{"formula": "SrAcFeO4", "sg": "I4mm", "case": "Zn substituting for Fe, 1 in 5", "xc": "hybrid DFT (HSE06)", "total spin moment per cell [μ_B]": 19, "largest atomic spin magnetic moment [μ_B]": 3.928}
{"formula": "TiNbCo6", "sg": "Fm-3m", "case": "Hf substituting for Ti, 1 in 4", "xc": "hybrid DFT (HSE06)", "remark": "doubtful: it includes the strain energy of another functional's geometry", "substitution energy [eV]": 0.20}